Simulation summary

When Fe3Al (Fm-3m) is measured, the Young's modulus is 140 GPa and the C11 is 170.99 GPa (DO3). With LDA, we obtain for Fe3Al (space group Fm-3m) a DOS near EF (about ±0.2 eV) of 0.808 states/eV per atom, an average electron speed at the Fermi level of 2.678 10⁵ m/s, a DOS spin polarization near EF of -46.31 %, a Hill shear modulus of 85.57 GPa, a VRH Young's modulus of 225.3 GPa and a c11 of 244.3 GPa.